DFT results

Task: estimate the harmonic transition-state theory on RPBE//rev-vdW-DF2 result for bond cleavage in adsorbed MoO₂Br₂ yielding MoOBr₂* + O* on the Mo/Si termination of tetragonal MoSi₂(110) (remark: it probably has a faster way to split; no saddle, as the path falls straight to the products).
Answer: log₁₀ of the forward rate constant k_f (s⁻¹) at 200 °C 10.4, log₁₀ of the forward rate constant k_f (s⁻¹) at 300 °C 10.8, log₁₀ of the forward rate constant k_f (s⁻¹) at 400 °C 11.1, log10 of the reverse rate constant in s⁻¹ at 300 °C, per site at unit coverages 9.6 and log10 of the reactive uptake coefficient per gas-surface collision at T = 300 °C 0.0

Task: estimate the harmonic transition-state theory on rev-vdW-DF2 result for the reaction Cu(dmap)* + H* → Cu* + Hdmap* on Al/Cu-terminated θ-CuAl2(101) (Hdmap: 1-dimethylamino-2-propanol, dmap: 1-dimethylamino-2-propoxide) (remark: this method missed its lab check on barriers; the surface itself rearranges; only an estimate, as no saddle converged).
Answer: log10 of the forward rate coefficient in s⁻¹ per surface site at 200 °C, for unit coverages of the reactants -1.4, log10 of the forward rate coefficient in s⁻¹ per surface site at 300 °C, for unit coverages of the reactants 1.3, log10 of the forward rate coefficient in s⁻¹ per surface site at 400 °C, for unit coverages of the reactants 3.2 and log10 of the reverse rate constant in s⁻¹ at 300 °C, per site at unit coverages 8.6

Q: What does harmonic transition-state theory on r2SCAN+rVV10//rev-vdW-DF2 give for the reaction Rh(EtCp)(cod)* → Rh(cyclo[CH2CH2CHCHCH2CHCHCH])(EtCp)* + H* on Rh(211) precovered with 7.9 NH per nm² (1.78 nm² cell, cod: 1,5-cyclooctadiene) (remark: the same calculation in rev-vdW-DF2 missed its lab check on clean surfaces' barriers; the slab's lower magnetic state isn't used; may be too fast, as any rise to the separated fragments isn't counted)?
A: The log₁₀ of the forward rate constant k_f (s⁻¹) at 200 °C is 4.1, the log₁₀ of the forward rate constant k_f (s⁻¹) at 300 °C is 5.6 and the log₁₀ of the forward rate constant k_f (s⁻¹) at 400 °C is 6.6.

Task: estimate the harmonic transition-state theory on RPBE//rev-vdW-DF2 result for MoO₂(acac)2* → MoO(acac)2* + O* on Mo(110), B precoverage 24.0 nm⁻² (1.75 nm² cell, acac: acetylacetonate) (remark: a ligand has nearly left the adsorbed molecule; the barrier may be too high, as the path starts above the reactants' lowest state; the search may have missed a lower arrangement of the layer; may be too fast, as any rise to the separated fragments isn't counted).
Answer: log₁₀ of the forward rate constant k_f (s⁻¹) at 200 °C -3.7, log₁₀ of the forward rate constant k_f (s⁻¹) at 300 °C -0.8 and log₁₀ of the forward rate constant k_f (s⁻¹) at 400 °C 1.2

Q: What does harmonic transition-state theory on RPBE//rev-vdW-DF2 give for the formation of 2 OH_ads from H₂O₂_ads on the Ir(111) surface initially covered with 1.9 × 10¹⁴ Cp per cm² (in-plane cell area 1.61 nm²) (remark: the layer has a lower arrangement that the search missed; the reactant is unbound in this method, so this means little)?
A: The log₁₀ of the forward rate constant k_f (s⁻¹) at 200 °C is 13.0, the log₁₀ of the forward rate constant k_f (s⁻¹) at 300 °C is 13.1 and the log₁₀ of the forward rate constant k_f (s⁻¹) at 400 °C is 13.1.

Q: What does harmonic transition-state theory on optB88-vdW//rev-vdW-DF2 give for the reaction (CH3)2NNH2* → N(CH3)2* + NH2* on Ru(0001) precovered with 5.9 CH3 per nm² (1.02 nm² cell) (remark: the same calculation in rev-vdW-DF2 missed its lab check on clean surfaces' barriers; may be too fast, as any rise to the separated fragments isn't counted)?
A: The log₁₀ of the forward rate constant k_f (s⁻¹) at 200 °C is 8.1, the log₁₀ of the forward rate constant k_f (s⁻¹) at 300 °C is 8.8 and the log₁₀ of the forward rate constant k_f (s⁻¹) at 400 °C is 9.3.

Q: What does harmonic transition-state theory on RPBE//rev-vdW-DF2 give for the reaction Al(N(CH3)2)2(dmap)* → Al(N(CH3)2)2* + dmap* on Al-terminated NiAl(100) (dmap: 1-dimethylamino-2-propoxide)?
A: The log₁₀ of the forward rate constant k_f (s⁻¹) at 200 °C is 10.0, the log₁₀ of the forward rate constant k_f (s⁻¹) at 300 °C is 10.5, the log₁₀ of the forward rate constant k_f (s⁻¹) at 400 °C is 10.9, the log10 of the reverse rate constant in s⁻¹ at 300 °C, per site at unit coverages is 7.4 and the log10 of the reactive uptake coefficient per gas-surface collision at T = 300 °C is -0.4.

Q: What does harmonic transition-state theory on rev-vdW-DF2 give for the Al(C₂H₅)₂Br* → Al(C₂H₅)Br* + C₂H₅* step on Al-terminated D0₂₃ ZrAl₃(110) (remark: this method missed its lab check on barriers; no saddle, as the path falls straight to the products)?
A: The log₁₀ of the forward rate constant k_f (s⁻¹) at 200 °C is 11.9, the log₁₀ of the forward rate constant k_f (s⁻¹) at 300 °C is 11.9, the log₁₀ of the forward rate constant k_f (s⁻¹) at 400 °C is 12.0, the log10 of the reverse rate constant in s⁻¹ at 300 °C, per site at unit coverages is 10.4 and the log10 of the reactive uptake coefficient per gas-surface collision at T = 300 °C is 0.0.

Q: What does harmonic transition-state theory on rev-vdW-DF2 give for the reaction Ti(CH2)(CH3)Cp2* → Ti(CH3)Cp2* + CH2* on Si/Ti-terminated C54-TiSi2(131) (axes a < b < c) (remark: this method missed its lab check on barriers; an adsorbate's ring lies on the surface, and has nearly left its metal; a lower path, on which other bonds change too, may exist)?
A: The log₁₀ of the forward rate constant k_f (s⁻¹) at 200 °C is 1.3, the log₁₀ of the forward rate constant k_f (s⁻¹) at 300 °C is 3.2, the log₁₀ of the forward rate constant k_f (s⁻¹) at 400 °C is 4.6 and the log10 of the reverse rate constant in s⁻¹ at 300 °C, per site at unit coverages is -6.5.